DFT results

Calculations on La3Ni9Si2 (space group Immm) with DFT (r2SCAN) yield a Vzz(Si) of 4.31 ×10²¹ V/m² and an EFG asymmetry parameter η at the Si site of 0.00.